First-principles data

[rev-vdW-DF2] the reaction CH3CH(CH3)OH* → CH3C(CH3)OH* + H* on Mo(110) precovered with 1.7 C6H6 per nm², 1.75 nm² cell (remark: this method missed its lab check on clean surfaces' barriers; any barrier to entering the layer is left out): transition-state energy relative to the gas-phase reactant = 0.10 eV
[r2SCAN+rVV10//rev-vdW-DF2] the reaction Rh(CH2CHCHCH2)(Cp)* → Rh(Cp)* + CH2CHCHCH2* on Rh(111) precovered with 10.2 O per nm², 1.57 nm² cell (remark: the same calculation in rev-vdW-DF2 missed its lab check on clean surfaces' barriers; any barrier to entering the layer is left out; DFT didn't follow the whole path; the slab's lower magnetic state isn't used): transition-state energy relative to the gas-phase reactant = -0.74 eV
[RPBE//rev-vdW-DF2] reaction Ru(CH2CHCH2)2(cod)* → Ru(CH2CHCH2)2* + cod* on Ru(0001) precovered with 1.9 CH2CHCH2 per nm², 1.59 nm² cell, cod: 1,5-cyclooctadiene (remark: DFT didn't follow the whole path; the saddle is mainly another motion than the bond's breaking): transition-state energy relative to the gas-phase reactant = 3.32 eV
[rev-vdW-DF2] N₂H₄* → NH₂NH* + H* on EtCp-precovered Ir(111) (1.9 EtCp/nm²), lateral cell area: 1.61 nm² (remark: this method missed its lab check on clean surfaces' barriers; any barrier to entering the layer is left out): transition-state energy relative to the gas-phase reactant = -0.56 eV